RPBE//r2SCAN+rVV10 run on clean Si(001)-2×1 with rebonded SB steps, reaction SiHCl3(g) → SiCl3* + H* (dissociative adsorption) at the two atoms of the upper terrace's last dimer (bare Si and bare Si), 4.73 nm² cell (remark: r2SCAN+rVV10 missed its lab check on barriers; the steps were kept buckled, though a level form with spins is lower in some methods) finished: activation energy with respect to the adsorbed reactant = 0.37 eV, transition state energy with respect to the isolated reactants = 0.55 eV, reverse reaction barrier = 2.12 eV, overall reaction barrier, maximum energy rise from any state to a subsequent state = 0.55 eV
RPBE//r2SCAN+rVV10 run on clean Re(0001) surface, etch step CH3Cl(g) → CH3 (on 3 Re) + Cl (on 3 Re) (CH3Cl breaking its C-Cl bond), 1.05 nm² cell (remark: not checked against measurements; its electronic state is in doubt) finished: reaction barrier with respect to the adsorbed reactant = 0.50 eV, TS energy relative to separated reactants = 0.55 eV, Ea,rev = 2.16 eV, overall activation energy, taken as the largest climb from any state to a later one = 0.55 eV
r2SCAN+rVV10 run on model SiOCH: methylated a-SiO2, 2.8 Si-CH3 nm⁻², 1.4 OH nm⁻², reaction triazole → C2H2N3* + H* (by N-H scission, opening one of the surface's Si-O bonds; triazole = 1,2,4-triazole), 1.45 nm² cell (remark: this method missed its lab check on barriers; one patch of a glass that a learned potential made; the slab may have a lower form) finished: energy barrier with respect to the adsorbed state = 2.17 eV, TS energy relative to separated reactants = 1.18 eV
rev-vdW-DF2//r2SCAN+rVV10 run on a-TiO2 slab with 4.1 surface OH per nm², reaction O-H* + Ru(tmm)(CO)3 → O-Ru(CO)3(tmm·H)* (Ru(tmm)(CO)3 = tricarbonyl(trimethylenemethane)ruthenium), 1.46 nm² cell (remark: r2SCAN+rVV10 missed its lab check on barriers; one patch of a glass that a learned potential made) finished: energy barrier with respect to the adsorbed state = 1.03 eV, TS energy relative to separated reactants = 0.35 eV
rev-vdW-DF2//r2SCAN+rVV10 run on bare Pt(111), reaction HfCp2Cl2 → C10H9Cl2Hf* + H* (by C-H scission; HfCp2Cl2 = dichlorobis(cyclopentadienyl)hafnium), 1.07 nm² cell (remark: r2SCAN+rVV10 missed its lab check on barriers; a lower path may exist; a lower, reacted state exists; its electronic state is in doubt) finished: energy barrier with respect to the adsorbed state = 0.48 eV
rev-vdW-DF2//r2SCAN+rVV10 run on clean Mo(110) surface, reaction Ru(chd)(CO)3 → Ru(chd)(CO)2* + CO* (Ru(chd)(CO)3 = tricarbonyl(1,3-cyclohexadiene)ruthenium), 1.12 nm² cell (remark: r2SCAN+rVV10 missed its lab check on barriers) finished: energy barrier with respect to the adsorbed state = 0.40 eV, TS energy relative to separated reactants = -4.69 eV
RPBE//r2SCAN+rVV10 run on otherwise hydrogen-terminated Si(001) 2x1 surface with rebonded SB-type steps, reaction GeH4(g) → GeH3* + H* (dissociative adsorption; GeH3 goes to the Ge atom and H to the Si atom) at two neighbouring rebonded atoms at a step's foot (bare Si and bare Ge), 4.73 nm² cell (remark: r2SCAN+rVV10 missed its lab check on barriers) finished: activation energy with respect to the adsorbed reactant = 0.09 eV, transition state energy with respect to the isolated reactants = -0.03 eV, reverse reaction barrier = 1.92 eV
r2SCAN on r2SCAN+rVV10 geometries run on amorphous SiOCN containing 11 atomic percent hydrogen (modeled as Si40O40N18C10H14), reaction Si-N + NH3 → Si-NH2 + H-N of one molecule with one Si-N bond, at one 1.8 Å bond picked for a low transition state, with the attacked Si bonded to 1 O, 2 N and 1 C, and the leaving N to 3 Si at angles of 111° and 131° to the bond (remark: barely checked against measurements; the glass is a bond-switching model; other bonds change too; probably about 0.2 eV too low, to judge by coupled cluster on molecules; includes the molecule's move from another atom, where it may react more easily) finished: reaction barrier measured from the molecule's most stable state beside the bond = 0.71 eV